Computed values

Calculations on P substituting for Si at the coincidence interface of Si-terminated NiSi2(111) with N-terminated TiN(111) (most stable site, one solute atom per 0.88 nm², matched at 7:12 surface cells, rotated by 10.9°, TiN strained by -2.8% and -2.8%) with DFT (r2SCAN) (remark: an idealized interface, with no sites tried inside the TiN) yield a distance from the P solute to the nearest Ni atom of 2.18 angstrom, a distance from the P solute to the nearest Si atom of 2.30 angstrom, a distance from the P solute to the nearest N atom of 2.99 angstrom, a net Bader charge of the P solute of -0.68 e and a phosphorus solute atomic volume from Voronoi analysis of 13.4 Å³.